Computed values

Compound, Space group, Functional, Computed energy band gap [eV]
monoclinic FRhSe, C2/m, r2SCAN+rVV10, 0.9
LaTeI, P21/c, hybrid DFT (HSE06), 2.4